With DFT-r2SCAN, we obtain for TiBeGe (P63/mmc) (spin-orbit: if heavy) a ρ(300 K) for 8 nm × 8 nm wire (r2SCAN, SOC-corrected where applicable) of 44.0 micro-ohm cm.

With DFT-r2SCAN, we obtain for shandite-type Ni3In2Se2 (spin-orbit: if heavy) a ρ(300 K) for 8 nm × 8 nm wire (r2SCAN, SOC-corrected where applicable) of 50.2 micro-ohm cm.

With DFT-r2SCAN, we obtain for Ca2Pd3Zn (R-3m) (spin-orbit: if heavy) a ρ(300 K) for 8 nm × 8 nm wire (r2SCAN, SOC-corrected where applicable) of 23.9 micro-ohm cm.

Calculations on Cu7Zn2Al (Cmmm) with DFT-r2SCAN yield a ρ(300 K) for 8 nm × 8 nm wire (r2SCAN, SOC-corrected where applicable) of 12.7 micro-ohm cm, a τ_Drude (300 K, r2SCAN, SOC-corrected where applicable) of 16.5 fs, a phonon-limited resistivity at 77 K from the Ziman formula (r2SCAN, including any spin-orbit correction) of 0.69 micro-ohm cm, a ħω_p (r2SCAN, incl. any SOC correction) of 8.45 eV, a r2SCAN phonon-limited temperature coefficient of resistivity α at 300 K with any correction for spin-orbit coupling of 0.359 % per K and a resistivity anisotropy ρ_max/ρ_min (r2SCAN, with any spin-orbit correction) of 1.31.

Calculations on YAlC (Cmcm) with DFT-r2SCAN yield a ρ(300 K) for 8 nm × 8 nm wire (r2SCAN, SOC-corrected where applicable) of 41.1 micro-ohm cm, a τ_Drude (300 K, r2SCAN, SOC-corrected where applicable) of 28.8 fs, a phonon-limited resistivity at 77 K from the Ziman formula (r2SCAN, including any spin-orbit correction) of 1.87 micro-ohm cm, a ħω_p (r2SCAN, incl. any SOC correction) of 2.77 eV, a r2SCAN phonon-limited temperature coefficient of resistivity α at 300 K with any correction for spin-orbit coupling of 0.459 % per K and a ratio of the resistivity along the least conductive direction to that along the most conductive of 2.29.

Calculations on GaAl4B6 (R-3m) (spin-orbit: if heavy) with DFT-r2SCAN yield a ρ(300 K) for 8 nm × 8 nm wire (r2SCAN, SOC-corrected where applicable) of 15.0 micro-ohm cm.

Calculations on δ-TiN (spin-orbit: if heavy) with DFT-r2SCAN yield a ρ(300 K) for 8 nm × 8 nm wire (r2SCAN, SOC-corrected where applicable) of 21.1 micro-ohm cm.

With DFT-r2SCAN, we obtain for Zr3BeSiB4 (P-6) (spin-orbit: if heavy) a ρ(300 K) for 8 nm × 8 nm wire (r2SCAN, SOC-corrected where applicable) of 45.4 micro-ohm cm.

With DFT-r2SCAN, we obtain for Mg2AlB4O (R-3m) a ρ(300 K) for 8 nm × 8 nm wire (r2SCAN, SOC-corrected where applicable) of 10.3 micro-ohm cm, a τ_Drude (300 K, r2SCAN, SOC-corrected where applicable) of 48.0 fs, a phonon-limited electrical resistivity at 77 K from the Ziman formula of 0.11 micro-ohm cm, a ħω_p (r2SCAN, incl. any SOC correction) of 4.10 eV, a r2SCAN phonon-limited temperature coefficient of resistivity α at 300 K with any correction for spin-orbit coupling of 0.621 % per K and a resistivity anisotropy ρ_max/ρ_min (r2SCAN, with any spin-orbit correction) of 1183.47.

Calculations on NiZn2Ga (P63/mmc) with DFT-r2SCAN yield a ρ(300 K) for 8 nm × 8 nm wire (r2SCAN, SOC-corrected where applicable) of 16.0 micro-ohm cm, a τ_Drude (300 K, r2SCAN, SOC-corrected where applicable) of 14.9 fs, a phonon-limited resistivity at 77 K from the Ziman formula (r2SCAN, including any spin-orbit correction) of 1.31 micro-ohm cm, a ħω_p (r2SCAN, incl. any SOC correction) of 6.47 eV, a r2SCAN phonon-limited temperature coefficient of resistivity α at 300 K with any correction for spin-orbit coupling of 0.358 % per K and a ratio of the resistivity along the least conductive direction to that along the most conductive of 2.31.

Calculations on Y2N (R-3m) (spin-orbit: if heavy) with DFT-r2SCAN yield a ρ(300 K) for 8 nm × 8 nm wire (r2SCAN, SOC-corrected where applicable) of 47.2 micro-ohm cm.

With DFT-r2SCAN, we obtain for Ru4AlGe3 (P4/mmm) a ρ(300 K) for 8 nm × 8 nm wire (r2SCAN, SOC-corrected where applicable) of 17.9 micro-ohm cm, a τ_Drude (300 K, r2SCAN, SOC-corrected where applicable) of 16.5 fs, a phonon-limited resistivity at 77 K from the Ziman formula (r2SCAN, including any spin-orbit correction) of 1.41 micro-ohm cm, a ħω_p (r2SCAN, incl. any SOC correction) of 6.17 eV, a r2SCAN phonon-limited temperature coefficient of resistivity α at 300 K with any correction for spin-orbit coupling of 0.356 % per K and a resistivity anisotropy ρ_max/ρ_min (r2SCAN, with any spin-orbit correction) of 1.24.

Calculations on YSc2Ti3B12 (P6/mmm) (spin-orbit: if heavy) with DFT-r2SCAN yield a ρ(300 K) for 8 nm × 8 nm wire (r2SCAN, SOC-corrected where applicable) of 18.2 micro-ohm cm.

With DFT-r2SCAN, we obtain for Li2NiSi (P42/mmc) (spin-orbit: if heavy) a ρ(300 K) for 8 nm × 8 nm wire (r2SCAN, SOC-corrected where applicable) of 28.1 micro-ohm cm.

With DFT-r2SCAN, we obtain for Ni3GaGe2 (P6/mmm) (spin-orbit: if heavy) a ρ(300 K) for 8 nm × 8 nm wire (r2SCAN, SOC-corrected where applicable) of 10.5 micro-ohm cm.

Calculations on Sc2ZrN3 (I4/mmm) with DFT-r2SCAN yield a ρ(300 K) for 8 nm × 8 nm wire (r2SCAN, SOC-corrected where applicable) of 24.0 micro-ohm cm, a τ_Drude (300 K, r2SCAN, SOC-corrected where applicable) of 13.8 fs, a phonon-limited electrical resistivity at 77 K from the Ziman formula of 0.48 micro-ohm cm, a ħω_p (r2SCAN, incl. any SOC correction) of 5.64 eV, a r2SCAN phonon-limited temperature coefficient of resistivity α at 300 K with any correction for spin-orbit coupling of 0.502 % per K and a resistivity anisotropy ρ_max/ρ_min (r2SCAN, with any spin-orbit correction) of 1.01.

With DFT-r2SCAN, we obtain for ScTi2B6 (P6/mmm) (spin-orbit: if heavy) a ρ(300 K) for 8 nm × 8 nm wire (r2SCAN, SOC-corrected where applicable) of 20.4 micro-ohm cm.

With DFT-r2SCAN, we obtain for TiBeSi (P63/mmc) (spin-orbit: if heavy) a ρ(300 K) for 8 nm × 8 nm wire (r2SCAN, SOC-corrected where applicable) of 29.0 micro-ohm cm.

Calculations on CaYNi2H6 (Fm-3m) (spin-orbit: if heavy) with DFT-r2SCAN yield a ρ(300 K) for 8 nm × 8 nm wire (r2SCAN, SOC-corrected where applicable) of 17.0 micro-ohm cm.

Calculations on Mg3Al2B8O (R-3m) (spin-orbit: if heavy) with DFT-r2SCAN yield a ρ(300 K) for 8 nm × 8 nm wire (r2SCAN, SOC-corrected where applicable) of 9.8 micro-ohm cm.

With DFT-r2SCAN, we obtain for ScZr4C4O (R3m) a ρ(300 K) for 8 nm × 8 nm wire (r2SCAN, SOC-corrected where applicable) of 50.1 micro-ohm cm, a τ_Drude (300 K, r2SCAN, SOC-corrected where applicable) of 13.0 fs, a phonon-limited resistivity at 77 K from the Ziman formula (r2SCAN, including any spin-orbit correction) of 2.31 micro-ohm cm, a ħω_p (r2SCAN, incl. any SOC correction) of 3.23 eV, a temperature coefficient of the phonon-limited resistivity at 300 K of 0.476 % per K and a resistivity anisotropy ρ_max/ρ_min (r2SCAN, with any spin-orbit correction) of 4.26.

Calculations on Sc4Zr2Si3B3Se3 (P-62m) (spin-orbit: if heavy) with DFT-r2SCAN yield a ρ(300 K) for 8 nm × 8 nm wire (r2SCAN, SOC-corrected where applicable) of 40.3 micro-ohm cm.

With DFT-r2SCAN, we obtain for Rh3Zn2Al (Cmmm) a ρ(300 K) for 8 nm × 8 nm wire (r2SCAN, SOC-corrected where applicable) of 13.9 micro-ohm cm, a τ_Drude (300 K, r2SCAN, SOC-corrected where applicable) of 30.2 fs, a phonon-limited electrical resistivity at 77 K from the Ziman formula of 0.67 micro-ohm cm, a ħω_p (r2SCAN, incl. any SOC correction) of 6.04 eV, a r2SCAN phonon-limited temperature coefficient of resistivity α at 300 K with any correction for spin-orbit coupling of 0.366 % per K and a resistivity anisotropy ρ_max/ρ_min (r2SCAN, with any spin-orbit correction) of 1.27.

Calculations on Ti5Ge3 (P63/mcm) with DFT-r2SCAN yield a ρ(300 K) for 8 nm × 8 nm wire (r2SCAN, SOC-corrected where applicable) of 45.0 micro-ohm cm, a τ_Drude (300 K, r2SCAN, SOC-corrected where applicable) of 15.4 fs, a phonon-limited resistivity at 77 K from the Ziman formula (r2SCAN, including any spin-orbit correction) of 6.81 micro-ohm cm, a ħω_p (r2SCAN, incl. any SOC correction) of 2.38 eV, a r2SCAN phonon-limited temperature coefficient of resistivity α at 300 K with any correction for spin-orbit coupling of 0.381 % per K and a resistivity anisotropy ρ_max/ρ_min (r2SCAN, with any spin-orbit correction) of 2.09.